[HSE06+BSE] oxygen (O) (Cmcm): binding energy of the lowest direct exciton = 1.566 eV, energy of the lowest bright exciton = 0.705 eV, onset of strong absorption (10 per μm) = 0.581 eV
[HSE06+BSE] N (Immm), at 6 GPa: binding energy of the lowest direct exciton = 4.523 eV, energy of the lowest bright exciton = 7.379 eV, refractive index at 589 nm with excitons = 1.576 [observed: N2 (solid) at ambient pressure: refractive index 1.22 (at 488 nm, 60 K)]
[HSE06+BSE] TlAlO2 (thallium aluminum oxide) (Ima2), fixed TlGaO2 cell: binding energy of the lowest direct exciton = 0.451 eV, refractive index at 589 nm with excitons = 2.454
[HSE06+BSE] SeO2 (P212121), +1.2% shear strain between [100] and [001]: binding energy of the lowest direct exciton = 1.071 eV, energy of the lowest bright exciton = 3.867 eV, refractive index at 589 nm with excitons = 2.177 [observed: unstrained SeO2 (P42/mbc): refractive index 1.76 (at 589 nm)]